Crystal	Symmetry	Case	Theory	Result
Fe₂PtNi₅	Pmmm, No. 47	biaxially strained by -3% in the (001) plane	MS2	net magnetization 1.31 μB per atom
Ag₂TaNbO₆	R3̄, No. 148	uniaxial strain ∥ [0001]: +1%	PET-MAD-S 1.6 (machine-learned potential)	V/N 12.1 Å³ per atom